At the r²SCAN linear response level, ThTc2O6 (R32) shows a magnon bandwidth from linear-response theory of 228 meV, a Weiss temperature from linear-response exchange parameters of -1007 K and a spin-wave velocity vsw from linear-response theory of 80.6 km/s.